Calculated properties

## hydroxylated (-111) surface of monoclinic ZrO2 with 4.5 bridging OH groups per nm², surface Zr atom (bonded to 6 O, and to O of the adsorbate; 1.5 Å below the adsorbate-free surface's top heavy atom; one of 2 alike) beside reacted hexafluoroacetylacetone (enol) (split into C5HF6O2 (on Zr) and H (on O)), adsorption density 0.75 nm⁻²
PBEsol ΔSCF on r2SCAN+rVV10 geometries results
remark: its lab check passed, but had no case like this; other products may be lower; less sure for a transition metal in a compound
Zr 3d5/2 CLS relative to the substrate component: 0.09 eV